Calculated properties

## Al₅Ga₂P₄As₃ in R3m, No. 160, neutral antisite aluminum on the arsenic sublattice (Al_As) (site 1 of 3), 42-atom cell, from the pure elements
MACE-MPA-0 (machine-learned potential) results
defect formation enthalpy ΔHf: 2.4 eV

## AlGa₄Mn in I4/mcm, No. 140, neutral antisite aluminum on the manganese sublattice (Al_Mn), 24-atom cell, from the pure elements
MS1 results
remark: doubtful: it includes the strain energy of another functional's geometry
defect formation enthalpy ΔHf: 0.7 eV

## Ga₂Sc₅Te in Fmmm, No. 69, neutral vacant gallium site (Va_Ga), 32-atom cell, from the pure elements
DFT (r2SCAN) results
defect formation enthalpy ΔHf: 2.5 eV

## ZnIrSr₂ in R3m, No. 160, neutral antisite iridium on the zinc sublattice (Ir_Zn), 28-atom cell, from the pure elements
SG4 results
remark: doubtful: it includes the strain energy of another functional's geometry
defect formation enthalpy ΔHf: 0.4 eV

## Mo4SSe5Te2 in P1, neutral Se vacancy (site 3 of 5), 24-atom cell, from the pure elements
r²SCAN+rVV10 results
defect formation enthalpy ΔHf: 3.4 eV

## Ba4PtPdBr2 in P2/m, neutral Pd vacancy, 32-atom cell, from the pure elements
DFT (r2SCAN) results
defect formation enthalpy ΔHf: 1.3 eV

## Zr₂HfAl₄C₆ in R3m, No. 160, neutral vacant hafnium site (Va_Hf), 52-atom cell, from the pure elements
MACE-MPA-0 (machine-learned potential) results
defect formation enthalpy ΔHf: 7.0 eV

## CoS₂O₆F₂ in P3̄, No. 147, neutral native sulfur interstitial (Sᵢ), 33-atom cell, from the pure elements
rVV10 results
defect formation enthalpy ΔHf: 1.7 eV